First-principles data

compound  space group  theory  ħω_p [eV]  root mean square (RMS) electron velocity on the Fermi surface [×10⁵ m/s]  product of resistivity and mean free path [×10⁻¹⁶ Ω m²]  lowest free-carrier plasma energy [eV]  ωp,max [eV]  ρλ product along the best axis [×10⁻¹⁶ Ω m²]
ScCoSi3  Cmmm, no. 65  r2SCAN meta-GGA  3.79  4.42  16.4  2.26  4.49  12.2
UScPt6  P4/mmm, no. 123  r2SCAN meta-GGA  2.53  3.18  28.5  2.50  2.58  27.9
FeAl  Cmmm  r2SCAN meta-GGA  2.40  3.02  27.4  2.07  2.86  20.1
La2CoGaC  P4/mmm, no. 123  r2SCAN meta-GGA  2.57  3.66  30.6  2.33  2.68  29.7
Sr2ZnNbO6  C2/m, no. 12  r2SCAN meta-GGA  2.24  2.91  32.6  2.19  2.29  31.3
Mg4CuIn  C2/c, no. 15  r2SCAN meta-GGA  5.45  8.44  15.2  4.96  5.83  13.7
Au7Zn5  C2/m, no. 12  r2SCAN meta-GGA  7.02  11.0  11.5  6.50  7.27  10.8
LaMg2PtGe  I4mm, no. 107  r2SCAN meta-GGA  4.43  6.87  17.5  4.20  4.85  16.6